Calculated properties

Task: estimate the r2SCANh result for CoGa3 in P42/mnm.
Answer: spin moment of Co 0.00 μB